First-principles data

Within PET-OMat-S (machine-learned potential), ScB₆As₇ (space group R3, No. 146) (constrained to the AlB₆As₇ lattice) is found to have a bulk modulus of 122 GPa.
CdBe2S2Se (space group R3m) was studied in PET-OMAD-S (machine-learned potential), where its bulk modulus equals 69 GPa.
Within DFT-PBEsol, La₄In₂O (space group I4/mmm, No. 139) is found to have a bulk modulus of 57 GPa.
KInSe (space group Cmcm, No. 63) was studied in PET-MAD-S 1.6 (machine-learned potential), where its bulk modulus equals 27 GPa.
Within HSE06+D3, ScSeCl (space group Pmmn, No. 59) (constrained to the ScSCl lattice) is found to have a bulk modulus of 37 GPa.
TaSiSe₂ (space group P6₃/mmc, No. 194) was studied in SevenNet-l3i5 (machine-learned potential), where its bulk modulus equals 57 GPa.
Ni₂ZnSi₂ (space group C2/m, No. 12) was studied in DFT-PBEsol, where its bulk modulus equals 141 GPa.
Hg₄SSeTe₂ (space group P1, No. 1) was studied in Stillinger-Weber (force field), where its bulk modulus equals 49 GPa.
Within DFT-PBEsol, ZnPo (space group Fm-3m) is found to have a bulk modulus of 57 GPa.
Within DFT-PBEsol, K₅CuO₂Te (space group P4/mmm, No. 123) is found to have a bulk modulus of 25 GPa.
Within MACE-MPA-0 (machine-learned potential), Co₃PtNi₄ (space group P4/mmm, No. 123) is found to have a bulk modulus of 224 GPa.
Zr₃Sb₄ (space group I4/mmm, No. 139) was studied in PET-OMAD-S (machine-learned potential), where its bulk modulus equals 84 GPa.
Within MACE-MPA-0 (machine-learned potential), Mn₂FeGa (space group P4/mmm, No. 123) is found to have a bulk modulus of 133 GPa.
LuHBrI (space group P-3m1) was studied in rev-vdW-DF2, where its bulk modulus equals 29 GPa.
C6F4BrNO (space group P21) was studied in r2SCAN+D3(BJ), where its bulk modulus equals 9 GPa.
Sc₂STe₂ (space group Cm, No. 8) was studied in MACE-MPA-0+D3(BJ) (machine-learned potential), where its bulk modulus equals 27 GPa.
SnGe2SeTe2 (space group P-3m1) was studied in PET-MAD-S 1.6 (machine-learned potential), where its bulk modulus equals 47 GPa.
Zn₄TeSSe₂ (space group P1, No. 1) was studied in PET-OMat-S (machine-learned potential), where its bulk modulus equals 53 GPa.
Within Stillinger-Weber (force field), HgZn₆S₇ (space group R3m, No. 160) is found to have a bulk modulus of 77 GPa.
Within MACE-MPA-0+D3(BJ) (machine-learned potential), In₆As₅Sb (space group P3m1, No. 156) is found to have a bulk modulus of 54 GPa.
Within SevenNet-l3i5+D3(BJ) (machine-learned potential), K₄ThO₄ (space group C2/m, No. 12) is found to have a bulk modulus of 35 GPa.
Ba2CoLiN (space group P4/mmm) (on the lattice of Ba2CoAgN) was studied in BEEF-vdW, where its bulk modulus equals 45 GPa.
Within DFT-PBEsol, CsNa2Bi (space group Fm-3m) is found to have a bulk modulus of 17 GPa.
InGa₃Al₄Se₈ (space group P3m1, No. 156) was studied in MACE-MPA-0+D3(BJ) (machine-learned potential), where its bulk modulus equals 34 GPa.